NEt3 adsorbed on amorphous SiO2 with 4.1 OH per nm², coverage 0.69 per nm², reacted: C6H16N (with H from the surface, unbound) by RPBE-D3//r²SCAN+rVV10 (remark: the same calculation in r2SCAN+rVV10 missed its lab check; one small patch, and a learned potential made the glass; the surface is metastable, as it has a lower form; other products may be lower) => reactive adsorption energy from the gas (negative if exothermic) -1.54 eV
InMe3 adsorbed on W(110), with half a layer of O in threefold hollows (2×1), coverage 0.88 per nm², reacted: split into InCH3 (on W) and 2 × CH3 (on W), 2 In-C bonds opened by r²SCAN+rVV10 (remark: not checked against measurements; other products may be lower) => reactive adsorption energy from the gas (negative if exothermic) -2.44 eV
HI on p(2×2)-O/Ru(0001), 0.25 ML O in hcp hollows, coverage 0.99 per nm², reacted: split into I (on Ru) and H (on Ru), 1 I-H bond opened by r²SCAN+rVV10 (remark: not checked against measurements; other products may be lower) => reactive adsorption energy from the gas (negative if exothermic) -2.41 eV
GaEt3 adsorbed on bare Ir(111), coverage 0.98 per nm², reacted: split into GaC2H5 (on Ir) and 2 × C2H5 (on Ir), 2 Ga-C bonds opened by r²SCAN+rVV10 (remark: this method missed its lab check) => reactive adsorption energy from the gas (negative if exothermic) -3.81 eV
GaCl3/TiN(100), clean surface, coverage 0.86 per nm², reacted: split into GaCl (on Ti) and 2 × Cl (on Ti), 2 Ga-Cl bonds opened by r²SCAN+rVV10 (remark: this method missed its lab check; counts from the monomer, though the vapour can be largely dimers; other products may be lower) => reactive adsorption energy from the gas (negative if exothermic) -3.41 eV
GaMe3 adsorbed on Si(100)-(2×1), with one Cl on each dimer atom, coverage 0.85 per nm², reacted: split into GaC2H6Cl (with Cl from the surface, unbound) and CH3 (on Si), 1 Ga-C bond opened by rev-vdW-DF2//r²SCAN+rVV10 (remark: not checked against measurements; other products may be lower) => reactive adsorption energy from the gas (negative if exothermic) -1.10 eV
GaCl3/RuAl(110), clean surface, coverage 1.00 per nm², reacted: split into GaCl (on Ru) and 2 × Cl (on Al and Ru), 2 Ga-Cl bonds opened by vdW-DF2 (remark: the same calculation in r2SCAN+rVV10 missed its lab check; counts from the monomer, though the vapour can be largely dimers) => reactive adsorption energy from the gas (negative if exothermic) -2.61 eV
Cl2 adsorbed on bare InP(110), coverage 0.68 per nm², reacted: split into Cl (on In) and Cl (on P), 1 Cl-Cl bond opened by r²SCAN+rVV10 (remark: this method missed its lab check; other products may be lower) => reactive adsorption energy from the gas (negative if exothermic) -3.39 eV
AlMe3 adsorbed on Ge(100)-(2×1), with one OH and one H on each dimer, and every OH on the same side of the row, coverage 0.78 per nm², reacted: split into AlC2H7O (with OH from the surface, on O) and CH3 (on Ge), 1 Al-C bond opened by HSE06-D3//r²SCAN+rVV10 (remark: not checked against measurements; counts from the monomer, though the vapour can be largely dimers; other products may be lower) => reactive adsorption energy from the gas (negative if exothermic) -2.73 eV
AlMe2Cl adsorbed on bare Ni(100), coverage 1.04 per nm², reacted: split into AlCH3 (on Ni), CH3 (on Ni) and Cl (on Ni), 1 Al-C and 1 Al-Cl bonds opened by rev-vdW-DF2 (remark: the same calculation in r2SCAN+rVV10 missed its lab check; counts from the monomer, though the vapour can be largely dimers; other products may be lower) => reactive adsorption energy from the gas (negative if exothermic) -2.53 eV
SiH3Cl adsorbed on bare C54-TiSi2(001), coverage 0.64 per nm², reacted: split into SiH3 (on Si and Ti) and Cl (on Ti), 1 Si-Cl bond opened by rev-vdW-DF2 (remark: not checked against measurements; the thin slab distorts; the surface is metastable, as it has a lower form; other products may be lower) => reactive adsorption energy from the gas (negative if exothermic) -2.32 eV
GaEt3 adsorbed on bare amorphous InGaZnO4, coverage 0.86 per nm², reacted: split into GaC4H10 (on O) and C2H5 (on Ga), 1 Ga-C bond opened by HSE06-D3//r²SCAN+rVV10 (remark: not checked against measurements; one small patch, and a learned potential made the glass; other products may be lower) => reactive adsorption energy from the gas (negative if exothermic) -2.89 eV
HBr adsorbed on chlorinated rutile TiO2(110) with 2.6 terminal and 2.6 bridging Cl per nm², coverage 0.87 per nm², reacted: split into Br (on Ti) and H (on O), 1 Br-H bond opened by ωB97M-V//r²SCAN+rVV10 (remark: not checked against measurements; depends on the slab's thickness; other products may be lower) => reactive adsorption energy from the gas (negative if exothermic) -1.10 eV
ZnEt2 adsorbed on hydroxylated bixbyite In2O3(111), with 3.4 bridging OH per nm², coverage 0.56 per nm², reacted: split into ZnC2H5 (on O) and C2H5 (on O), 1 Zn-C bond opened by RPBE-D3//r²SCAN+rVV10 (remark: not checked against measurements; electrons probably enter the slab's conduction band, so it's sensitive to the cell and method; other products may be lower) => reactive adsorption energy from the gas (negative if exothermic) -1.59 eV
H2 adsorbate on the clean (111) surface of copper, coverage 1.14 per nm², reacted: split into 2 × H (on Cu), 1 H-H bond opened by vdW-DF2 (remark: the same calculation in r2SCAN+rVV10 missed its lab check; other products may be lower) => reactive adsorption energy from the gas (negative if exothermic) 0.46 eV
SiCl4 adsorbate on a bare m-ZrO2(-111) slab, coverage 0.75 per nm², reacted: split into SiCl3 (on O and Zr) and Cl (on Zr), 1 Si-Cl bond opened by r²SCAN+rVV10 (remark: not checked against measurements; other products may be lower) => reactive adsorption energy from the gas (negative if exothermic) -2.92 eV
SiH2I2 adsorbate on the clean (110) surface of molybdenum, coverage 0.89 per nm², reacted: split into Si (on Mo), 2 × H (on Mo) and 2 × I (on Mo), 2 Si-H and 2 I-Si bonds opened by rev-vdW-DF2 (remark: the same calculation in r2SCAN+rVV10 missed its lab check) => reactive adsorption energy from the gas (negative if exothermic) -6.68 eV
XeF2 adsorbate on the clean (0001) surface of titanium, coverage 0.84 per nm², reacted: split into Xe (unbound) and 2 × F (on Ti), 2 Xe-F bonds opened by vdW-DF2 (remark: the same calculation in r2SCAN+rVV10 missed its lab check) => reactive adsorption energy from the gas (negative if exothermic) -9.86 eV
OH adsorbed on GaN(0001), with OH on three in four of the top Ga atoms and H2O on the rest, coverage 0.95 per nm², reacted: OH2 (with H from the surface, unbound) by HSE06-D3//r²SCAN+rVV10 (remark: not checked against measurements; the slab has an unscreened polarization field; the surface is metastable, as it has a lower form; other products may be lower) => reactive adsorption energy from the gas (negative if exothermic) -0.53 eV
F2 adsorbed on hydroxylated hexagonal La2O3(0001), with 10.0 OH per nm², coverage 0.83 per nm², reacted: split into 2 × F (on La), 1 F-F bond opened by HSE06-D3//r²SCAN+rVV10 (remark: not checked against measurements; one of several forms of this termination; the surface is metastable, as it has a lower form) => reactive adsorption energy from the gas (negative if exothermic) -5.75 eV
In(NMe2)3 adsorbed on hydroxylated wurtzite ZnO(10-10), with 3.0 terminal OH, 3.0 bridging OH and 3.0 H2O per nm², coverage 0.75 per nm², reacted: InC6H20N3O (with H2O from the surface, on O and Zn) by HSE06-D3//r²SCAN+rVV10 (remark: not checked against measurements; counts from the monomer, though the vapour can be largely dimers; other products may be lower) => reactive adsorption energy from the gas (negative if exothermic) -2.52 eV
HfCp2Cl2 adsorbed on bare monoclinic WO3(001), coverage 0.92 per nm², reacted: split into HfC10H10Cl (on O and W) and Cl (on W), 1 Hf-Cl bond opened by rev-vdW-DF2//r²SCAN+rVV10 (remark: not checked against measurements; other products may be lower) => reactive adsorption energy from the gas (negative if exothermic) -1.34 eV
CO2 adsorbed on Si0.5Ge0.5(100), with OH on each dimer's Si and H on its Ge, on alternate sides of the row, coverage 0.82 per nm², reacted: 1 of its O on 1 Si, its C on 1 Ge, inserted into a surface bond, and in the surface 1 Ge-Si bond opened by r²SCAN+rVV10 (remark: not checked against measurements; one random arrangement of the alloy; other products may be lower) => reactive adsorption energy from the gas (negative if exothermic) -0.70 eV
HCl adsorbed on bare Re(0001), coverage 0.95 per nm², reacted: split into Cl (on Re) and H (on Re), 1 Cl-H bond opened by RPBE (remark: the same calculation in r2SCAN+rVV10 missed its lab check; other products may be lower) => reactive adsorption energy from the gas (negative if exothermic) -1.74 eV
Hf(NMe2)4 adsorbed on β-Si3N4(0001) with 6.0 OH and 6.0 NH per nm², coverage 0.67 per nm², reacted: HfC8H25N4 (with H from the surface, on O) by r²SCAN+rVV10 (remark: not checked against measurements; the surface is metastable, as it has a lower form; other products may be lower) => reactive adsorption energy from the gas (negative if exothermic) -2.04 eV
SiH3(NiPr2) on clean β-Ga2O3(010), coverage 0.73 per nm², reacted: split into SiC6H16N (on Ga and O) and H (on Ga), 1 Si-H bond opened by HSE06-D3//r²SCAN+rVV10 (remark: not checked against measurements; the surface is metastable, as it has a lower form; other products may be lower) => reactive adsorption energy from the gas (negative if exothermic) -3.61 eV
HCl on clean β-Mo2N(001), coverage 0.69 per nm², reacted: split into Cl (on Mo) and H (on Mo), 1 Cl-H bond opened by vdW-DF2 (remark: the same calculation in r2SCAN+rVV10 missed its lab check; the surface is metastable, as it has a lower form; other products may be lower) => reactive adsorption energy from the gas (negative if exothermic) -2.32 eV
SiCl4 adsorbate on the clean (111) surface of aluminum, coverage 0.91 per nm², reacted: split into SiCl3 (on Al) and Cl (on Al), 1 Si-Cl bond opened by vdW-DF2 (remark: the same calculation in r2SCAN+rVV10 missed its lab check; the product may have another structure in this method; other products may be lower) => reactive adsorption energy from the gas (negative if exothermic) -1.28 eV
HCl adsorbed on aminated monoclinic HfO2 (001) with surface densities of 3.8 bridging NH2 and 3.8 bridging OH per nm², coverage 0.95 per nm², reacted: split into Cl (on Hf) and H (on O), 1 Cl-H bond opened by RPBE-D3//r²SCAN+rVV10 (remark: not checked against measurements; the surface is metastable, as it has a lower form; other products may be lower) => reactive adsorption energy from the gas (negative if exothermic) -1.12 eV
HfCl4 adsorbed on amorphous Al2O3 with 7.2 F per nm², coverage 0.90 per nm², reacted: split into HfCl3 (on F and O) and Cl (on Al), 1 Hf-Cl bond opened by HSE06-D3//r²SCAN+rVV10 (remark: not checked against measurements; one small patch, and a learned potential made the glass; the surface is metastable, as it has a lower form; other products may be lower) => reactive adsorption energy from the gas (negative if exothermic) -2.08 eV